{"compound": "cubic BiZnCu", "space_group": "F-43m", "method": "r2SCAN", "a-axis lattice constant [Å]": 6.226, "density [g/cc]": 9.301, "mean nearest-neighbour distance [Å]": 2.696, "shortest interatomic distance d_min [Å]": 2.696}
{"compound": "tetragonal Zn8Ta", "space_group": "I4/mmm", "system": "(100) slab, 12.3 Å film", "method": "r2SCAN", "density of states within about 0.2 eV of the Fermi energy [states/eV per atom]": 0.355}
{"compound": "W", "space_group": "Im-3m", "system": "Na substituting for W, 1 in 32", "method": "r2SCAN+SOC", "density of states within about 0.4 eV of the Fermi energy [states/eV per atom]": 0.386}
{"compound": "hexagonal Te2Se", "space_group": "P63mc", "method": "r2SCAN+D4", "remark": "doubtful", "hole conductivity effective mass (directional harmonic mean) [m0]": 0.301}
{"compound": "orthorhombic InNiCoSb", "space_group": "Pmma", "method": "r2SCAN", "formation enthalpy [eV/atom]": -0.04}
{"compound": "orthorhombic Zn3BeS2Se2", "space_group": "Cmm2", "system": "neutral Zn monovacancy (V_{Zn}) (site 2 of 2), 32-atom cell", "method": "PBEsol", "remark": "doubtful: the moment doesn't fit the electron count, so bands are partly filled on this k-mesh", "total magnetic moment per cell [μ_B]": 0.746, "highest spin magnetic moment among all atomic sites [μ_B]": 0.084}
{"compound": "monoclinic ZnHg3CdS5", "space_group": "Cm", "system": "neutral native Hg interstitial (Hg_{i}), 30-atom cell", "method": "r2SCAN", "maximum displacement of a host atom from its unrelaxed position [Å]": 1.393}
{"compound": "orthorhombic Ca3BaGe2", "space_group": "Pmc21", "method": "PET-OMAD-S (machine-learned potential)", "formation enthalpy [eV/atom]": -0.61}
{"compound": "orthorhombic LuAlO3 (lutetium orthoaluminate)", "space_group": "Imma", "system": "neutral Li interstitial (Li_{i}), 40-atom cell", "method": "r2SCAN", "calculated max. energy gap near E_F [eV]": 4.675, "calculated energy of the lowest unoccupied state relative to the highest occupied state [eV]": 0.131}
{"compound": "orthorhombic Ta3B4", "space_group": "Immm", "system": "Nb atom occupying a Ta lattice site (Nb_{Ta}) (12-fold site), 1 in 15", "method": "r2SCAN", "a-axis lattice constant [Å]": 3.135, "b lattice parameter [Å]": 3.287, "c-axis lattice parameter [Å]": 14.01, "mean distance between the dopant and its 12 nearest neighbours [Å]": 2.463, "relative change in volume per atom [%]": 0.106}
{"compound": "monoclinic CdNa6Ge2", "space_group": "C2/m", "method": "HSE12s", "calculated VBM–CBM gap [eV]": 0.00}
{"compound": "rhombohedral Sn4AuPd2", "space_group": "R-3m", "system": "(10-11) slab, 11.2 Å film", "method": "PBEsol", "remark": "doubtful", "vacuum work function [eV]": 4.34}
{"compound": "YCuSe2", "space_group": "P21/c", "system": "Sr substituting for Y, 1 in 8", "method": "PET-MAD-S 1.6 (machine-learned potential)", "substitution energy [eV]": 0.75}
{"compound": "orthorhombic Cu2AgAu", "space_group": "Pmmm", "system": "(110) slab, 6.6 Å film", "method": "r2SCAN", "density of states within about 0.2 eV of the Fermi energy [states/eV per atom]": 0.285}
{"compound": "trigonal AuSb4Te7", "space_group": "P-3m1", "system": "Sn atom occupying a Sb lattice site (Sn_{Sb}) (site 2 of 2), 1 in 12", "method": "r2SCAN+D3(BJ)", "a-axis lattice constant [Å]": 4.248, "c-axis lattice parameter [Å]": 23.57, "mean distance between the dopant and its 6 nearest neighbours [Å]": 3.098, "relative change in volume per atom [%]": -0.646}
{"compound": "cubic Ru2HfGe", "space_group": "Fm-3m", "system": "(110) slab, 6.6 Å film", "method": "HSE06", "vacuum work function [eV]": 4.16}